1. TaRh6In5 (Cmmm): DFT-LDA modulus of rigidity (G) 73 GPa, Young's modulus E 195 GPa
2. Mn2Co4GaGe (R-3m): r2SCAN meta-GGA modulus of rigidity (G) 108 GPa, Young's modulus E 275 GPa
3. Tl5Bi (C2/m): r2SCAN+rVV10 modulus of rigidity (G) 7 GPa, Young's modulus E 20 GPa
4. TiVFe6 (P4/mmm): r2SCAN meta-GGA modulus of rigidity (G) 75 GPa, Young's modulus E 193 GPa